Cu<sub>3</sub>IrMg<sub>2</sub> (R-3m)
functional: r2SCAN
N(E<sub>F</sub>) including spin-orbit coupling: 0.43 per eV per atom
spin-orbit-corrected cohesive energy E<sub>coh</sub>: 3.79 eV per atom

Co<sub>5</sub>Cr (Cm)
functional: r2SCAN
orbital-resolved DOS at E<sub>F</sub> for Cr 3d (eV⁻¹ per Cr atom): 1.10
orbital-resolved DOS at E<sub>F</sub> for Co 3d (eV⁻¹ per Co atom): 0.73